DFT results

[learned potential, on a structure that it relaxed and DFT didn't] Ni2Ga2Si(01-12) surface (space group P-3m1): adsorption energy of C by a learned potential, which relaxed the structure = 2.98 eV, adsorption energy of O by a learned potential, which relaxed the structure = 0.02 eV, adsorption energy of C less that of O by a learned potential, which relaxed the structure = 2.95 eV